| Formula | Space group | Functional | Shear modulus [GPa] | Young's modulus [GPa] |
|---|---|---|---|---|
| SrCr₂O₃ | #65 | r2SCAN+rVV10 | 66 | 165 |